DFT results

A Si atom (in C5H16NSi2; bonded to N and 2 C, and to N of the surface) of reacted SiMe3(NHSiMe3) (split into C5H16NSi2 (on N and Si) and CH3 (on Si)) on bare β-Si3N4(0001) (coverage 0.67 per nm²) was studied in r2SCAN+rVV10 (remark: the surface is metastable, as it has a lower form; other products may be lower), where its d(Si–N) equals 1.80 angstrom, its shortest Si–C bond length equals 1.86 angstrom, its maximum Si–C bond length equals 1.87 angstrom, its adsorbate–surface Si–N bond length equals 1.75 angstrom and its height along the surface normal, measured from the adsorbate-free slab's topmost heavy atom equals 1.4 angstrom.
Within PBEsol at r2SCAN's lattice, the vacancy-Si pair (V_Al–Si_Al) in 2H-aluminum nitride (C1-symmetric defect with net charge 0) is found to have a minimum Si-N bond distance at the defect site of 1.693 angstrom.